ωB97M-V//PBE0-D3(BJ) predicts that the gas-phase reaction IrF6 → IrF5 + F (remark: not checked against measurements) has a reaction enthalpy at 298 K of 284.8 kJ/mol.
ωB97M(2)//PBE0-D3(BJ) gives the gas-phase reaction ZrCp(OtBu)3 → ZrCp(OH)(OtBu)2 + Me2C=CH2 (remark: not checked against measurements) a reaction enthalpy at 298 K of 80.2 kJ/mol.